| formula | symmetry | case | functional | remark | result |
|---|---|---|---|---|---|
| NbWS4 | P2/m, no. 10 | - | r2SCAN+rVV10 | - | softest optical mode frequency at q = 0 (negative if unstable) 74.42 cm⁻¹ |
| BaAg2S2 | I4_1/amd, no. 141 | - | PBEsol | without LO-TO splitting | maximum zone-center phonon frequency (no LO-TO splitting) 343 cm⁻¹ |
| CsLaS2O8 | P-3m1, no. 164 | - | EV93 | doubtful | hole eff. mass (directional harmonic avg.) 3.034 m₀ |
| ordered In0.5Ga0.25Al0.25Sb0.25As0.5P0.25 | Cm, no. 8 | - | WC | doubtful: it includes the strain energy of another functional's geometry | mixing enthalpy with respect to Cm In2GaAlAs3P and Cm In2GaAlSb3P 18.08 meV atom⁻¹ |
| Y3IrNi2 | P4/mmm | - | HSE06 | - | calculated band gap Eg 0.00 eV |
| TaMo8 | I4/mmm | +2.25% shear strain between [001] and [100] | PBEsol | without LO-TO splitting | maximum zone-center phonon frequency (no LO-TO splitting) 275 cm⁻¹ |
| ordered W0.5Mo0.5S1.75Se0.25 | P3m1, no. 156 | +1.5% biaxial strain parallel to (0001) | HSE06+D3(BJ) | - | volume 17.4 A^3/atom |
| AgCdAlSe3 | Cm, no. 8 | - | r²SCAN | - | volume 26.0 A^3/atom |
| ordered AuAlS1.5Se0.5 | C2, no. 5 | lattice fixed to that of Ag2Al2S3Se | PBEsol | without LO-TO splitting | maximum zone-center phonon frequency (no LO-TO splitting) 410 cm⁻¹ |
| Co4Mn3NiB4 | Amm2, no. 38 | - | PBEsol | - | heat of formation -0.35 eV per atom |
| Ir2Ni | P-3m1, no. 164 | [11-20] axis strained uniaxially by +2% | HISS | - | density of states within about 0.2 eV of the Fermi energy 0.430 states/eV per atom; spin polarization near EF 15.99 %; maximum local spin moment 1.376 Bohr magnetons; strain energy per atom 8.560 meV atom⁻¹; uniaxial stress (+ tensile, − compressive) 9.714 GPa |
| LuScGe2O7 | C2, no. 5 | - | PBEsol | - | bulk modulus K 138 GPa |